Calculated properties

* o-hafnium dioxide (Pca21), scandium-on-hafnium substitution, charge 0, spin 1/2, about C1 symmetry, nucleus: Hf with 7 O at 2.03 to 2.24 Å, 2.24 Å from the atom with the most spin: PBEsol on HSE06 geometries (remark: a lower, rearranged state exists; the electron may be partly the host's own; the isotropic part lacks core polarization) isotropic component of the ¹⁷⁷Hf hyperfine tensor -11.1 MHz, axial part (A∥ − A_iso)/2 of the ¹⁷⁷Hf hyperfine tensor 0.00 MHz